Simulation summary

DFT (PBEsol) predicts that a (11-20) slab of PbCdTe2 in R-3m, #166 (6.6-Å-thick slab) (remark: doubtful: the gap is so narrow that the bands may be crossed or inverted) has a calculated minimum direct energy gap of 0.179 eV.